DFT results

We ran DFT (r2SCAN) on Mg4PtAu3Sb4 [P-43m] and found that its formation energy is -0.59 eV/atom.

When ordered Be$_2$Zr$_{0.5}$Ti$_{0.5}$ [Immm] is calculated with PET-MAD-S 1.6 (machine-learned potential), the formation energy is -0.15 eV/atom.

When Ba$_2$TiSnSe$_6$ [Fm-3m] is calculated with SCAN (remark: doubtful: it includes the strain energy of another functional's geometry), the formation energy is -1.25 eV/atom.

When Zn$_5$Ge [C2/m] is calculated with DFT (PBEsol), the formation energy is 0.08 eV/atom.